{"formula": "tetragonal TiCo2Al3", "sg": "P4/mmm", "case": "neutral Ti_Co center, simulation box of 24 atoms", "xc": "r2SCAN meta-GGA", "electronic DOS in a window of about ±0.4 eV centered on the Fermi energy [states/eV per atom]": 0.628}
{"formula": "tetragonal MoRh3Al2", "sg": "P4/mmm", "case": "Cu_Rh center (13-fold site), 1 out of 12", "xc": "HSE06 hybrid DFT", "electronic DOS in a window of about ±0.4 eV centered on the Fermi energy [states/eV per atom]": 0.303}